Within BLYP, cubic Hg₃SnS₄ (P4̄3m) is found to have a compression modulus of 37 GPa. Within DFT (LDA), monoclinic SnNaF₂Cl (P2₁/m) is found to have a theoretical E_g of 3.50 eV. Within r2SCAN+D3(BJ), MoW3Te8 (P-1) is found to have a near-Fermi-level density of states (DOS, window half-width ≈ 0.4 eV) of 0.239 states/eV per atom and a total energy with respect to the Pm-ordered phase of -0.197 meV/atom. Sc2AsSb (R-3m) (+1.5% biaxial strain in the (10-10) plane) was studied in DFT (r2SCAN), where its theoretical E_g equals 0.00 eV. monoclinic CuAu₃Re (C2/c) (-3% biaxial strain in the (100) plane, other dimensions held) was studied in hybrid DFT (HSE06), where its near-Fermi-level density of states (DOS, window half-width ≈ 0.2 eV) equals 0.263 states/eV per atom, its spin polarisation near the Fermi level equals 30.43 % and its largest local magnetic moment (spin contribution) equals 2.141 μB. Within PET-OMat-S (machine-learned potential), orthorhombic Co₃Ir₃WTa (Amm2) (at 10 GPa) is found to have a volume per atom of 13.1 Å³ per atom. Within DFT (r2SCAN), trigonal Zn₂KCsAs₂ (P3̄m1) is found to have a lowest ω_opt(Γ) (< 0 if imaginary) of 45.97 cm-1. Within hybrid DFT (HSE06), cubic TiBa₆O₈ (Fm3̄m) is found to have a theoretical E_g of 3.37 eV.